* amorphous InGaZnO4, O atom (bonded to 2 In and 3 Zn; to 1 In and 3 Zn without the defect; 3.28 Å from the defect) at interstitial H (charge -1; as a hydroxyl; nearest metals Zn at 2.4 Å, Zn at 2.5 Å, Ga at 2.5 Å, Ga at 2.5 Å and In at 2.8 Å): DFT (r2SCAN) (remark: not checked against measurements; a learned potential made the glass; metals trap two of the electrons, and in HSE06 such forms are almost never as stable as charge +1; without the cell's charged background, about 0.2 eV higher per unit of positive charge; with the core hole its sign may differ) initial-state O 1s core-level shift (CLS) from the mean O binding energy in the defect-free film -0.34 eV, O 1s BE shift (initial state only, same atom, defective minus pristine) 0.31 eV